Calculated properties

At the DFT-HSE06 level, SnSi3 (P1) shows a formation energy of 0.26 eV atom⁻¹.
At the MACE-MPA-0 (machine-learned potential) level, Ti2RuNiBi2 (I-42d) shows a formation energy of -0.25 eV atom⁻¹.
At the SevenNet-0 (machine-learned potential) level, NaLiTiF6 (P312) shows a formation energy of -3.18 eV atom⁻¹.
According to PET-OMat-S (machine-learned potential), Fe7Co (Fmmm) has a formation energy of 0.09 eV atom⁻¹.
At the DFT-HSE06 level, Ta3Al2C (P4132) (remark: doubtful: it includes the strain energy of another functional's geometry) shows a formation energy of -0.58 eV atom⁻¹.
At the DFT-PBEsol level, Y4InS3 (I4/mmm) shows a formation energy of -1.67 eV atom⁻¹.
According to DFT-HSE06, Ca5Pd4Au (P4/mmm) (remark: doubtful: it includes the strain energy of another functional's geometry) has a formation energy of -0.75 eV atom⁻¹.
According to DFT-PBEsol, Mo3PdSe8 (R-3) has a formation energy of -0.26 eV atom⁻¹.
At the DFT-PBEsol level, Cs2KMoBr4Cl2 (I4/mmm) shows a formation energy of -1.49 eV atom⁻¹.
At the DFT-PBEsol level, a free-standing 2D crystal of HfSnS4 (P21/m) (1-layer) (remark: doubtful: it includes the strain energy of another functional's geometry) shows a formation energy of -1.05 eV atom⁻¹.
At the BEEF-vdW level, beta-tridymite SiO2 (remark: doubtful: it includes the strain energy of another functional's geometry) shows a formation energy of -2.81 eV atom⁻¹. Experiment gives SiO2 (alpha quartz, P3121) a formation enthalpy of -910.94 kJ/mol.
At the DFT-r2SCAN level, KCuTe (P63/mmc) shows a formation energy of -0.71 eV atom⁻¹.